InGaAl2N4 (indium gallium aluminum nitride) [Cm] by GGA-PBEsol -> minimum first-shell coordination distance d<sub>min</sub> of Al 1.871 angstrom, distance from Al to its farthest first-shell neighbor 1.976 angstrom
Ru3Co2Al5 [P2/m] by GGA-PBE -> minimum first-shell coordination distance d<sub>min</sub> of Al 2.509 angstrom, distance from Al to its farthest first-shell neighbor 3.020 angstrom
monoclinic In<sub>2</sub>AlGaAs<sub>4</sub> [Pm] by GGA-PBEsol -> minimum first-shell coordination distance d<sub>min</sub> of Al 2.447 angstrom, distance from Al to its farthest first-shell neighbor 2.474 angstrom
AgAlAs2P2 [C2, no. 5] by GGA-PBEsol -> minimum first-shell coordination distance d<sub>min</sub> of Al 2.407 angstrom, distance from Al to its farthest first-shell neighbor 2.541 angstrom